First-principles data

Formula & Symmetry & System & Functional & Remark & Result \\
\hline
VTi2SiC4 & P3m1 & -1% uniaxial strain along [11-20] & LDA & - & computed energy band gap 0.0 eV \\
Al3BN3P & P3m1 & on the lattice of Ga3BN3P & PBEsol & - & computed energy band gap 1.1 eV \\
HfZr2Cu & P4/mmm & - & HSE06 & - & atomic volume 20 Å^3/atom \\
Y4Te3SeS3 & C2 & - & HSE06 & doubtful: it includes the strain energy of another functional's geometry & excess enthalpy over a mechanical mixture of C2/m Y4Te3S4 and C2/m Y4Te3Se4 3.472 meV/atom \\
Ag4SnBi & F-43m & - & PBEsol & - & atomic volume 20 Å^3/atom \\
Mg3Hg3Se4Te2 & P3m1 & - & PET-OMat-S (machine-learned potential) & - & lowest zone-center optical phonon frequency (negative if imaginary) 15.34 1/cm \\
CsSrSb2As2 & Pm & - & HSE06 & - & density of states within about 0.2 eV of the Fermi energy 0.237 states/eV per atom \\
Ba2SrSeO6 & Fm-3m & - & HSE06 & - & computed minimum vertical band gap 4.542 eV \\
In2PbI6 & R3 & - & PBEsol & - & E_form -0.7 eV per atom \\
CaBiAsO6 & P312 & +1% biaxial strain in the (11-20) plane & PBEsol & - & computed energy band gap 1.7 eV \\
GaAlTeS & P3m1 & - & rev-vdW-DF2 & - & atomic volume 26 Å^3/atom \\
CsHI2 & I4/mcm & - & EV93 & doubtful & reciprocal of the direction-averaged inverse hole effective mass 1.113 m₀ \\